DFT results

HSE gives rhombohedral N3 V1 W2 (space group R32, rhombohedral) a N(E) within ~0.2 eV of E_F of 0.413 states/eV per atom, a modulus of rigidity (Hill average) of 234.8 GPa, an E_Hill of 591.9 GPa, a second-order elastic constant C11 of 720.5 GPa, a second-order elastic constant C12 of 203.5 GPa and a second-order elastic constant C13 of 254.2 GPa.
optB88-vdW gives Nb2TiMo (space group Cmm2) an atomic volume of 17 Å3/atom.
r²SCAN gives monoclinic Ca2 Hf1 P4 Zr1 (space group P2/m, monoclinic) a bulk elastic modulus of 87 GPa.
HSE12 predicts that monoclinic Au1 C1 Fe1 Mn1 (space group P2/m, monoclinic) (remark: doubtful) has an atomic volume of 13 Å3/atom.